Simulation summary

We ran VASP (PBEsol with hybrid band edges) on WS$_{2}$ doped to 10^20.34 cm⁻³ with niobium and grown at 650 °C with the anion chemical potential a fraction 0.3 of the way from the anion-poor to the anion-rich limit (remark: an upper limit) and found that its decimal logarithm of the compensation charge density in cm⁻³ is 12.

When Tl2SnO3 (C2/m) is calculated with DD-r2SCANH with spin-orbit coupling, the minimum direct energy gap less the fundamental gap with the dielectric-dependent hybrid DD-r²SCANH is 0.37 eV.

We ran r²SCAN on Mg$_{2}$Al$_{2}$O$_{5}$ (P-3m1, No. 164) and found that its mass density is 3.32 g/cm^3, its E$_{hull}$ (compound itself excluded from the hull) is 132 meV per atom and its E$_{coh}$ per atom is 5.82 eV atom⁻¹.

We ran r²SCAN on Mg2Pt2GeSi (P21/m) and found that its volume is 16.5 Å³/atom.

When Cd$_{2}$SbPO$_{6}$ (Cmc2$_{1}$, No. 36) is calculated with a learned potential, on a structure that the potential relaxed and DFT didn't, the MLIP-relaxed volume (no DFT relaxation) is 13.31 Å³/atom, the MLIP formation energy (MLIP-relaxed structure, no DFT relaxation) is -1.909 eV atom⁻¹ and the ML-potential decomposition energy (negative if stable, structure relaxed by the potential and not by DFT) is -2 meV per atom.

When ordered Sn$_{0.5}$Si$_{0.5}$O$_{2}$ (Cmcm, No. 63) is calculated with HSE06, the calculated bandgap energy is 3.72 eV.

We ran PBE on Ba3Al5 (P63/mmc) and found that its volume is 29.3 Å³/atom.

We ran HSE06 on LiZnVO4 (No. 91) and found that its calculated minimum direct band gap is 4.40 eV.

When a LiMgI$_{3}$(0001) slab (P-31m, No. 162) is calculated with r2SCAN+rVV10, the specific surface energy is 0.07 J m⁻².

When the dimerized HO-Si(NH)-O-Si-PH$_{2}$ surface subjected to +0.5% strain is calculated with PBE, the strain plus steric repulsion energy is 0.73 eV per dimer and the ionisation potential is 4.65 eV.

We ran r²SCAN on AgInS$_{2}$ (Pna2$_{1}$, No. 33) and found that its formation energy of the most stable exchange antisite pair is 1.17 eV.

When a HgNi$_{2}$S$_{2}$(001) slab (I4/mmm, No. 139) (spin-unpolarized) is calculated with PBE, the specific surface energy is 0.02 J m⁻².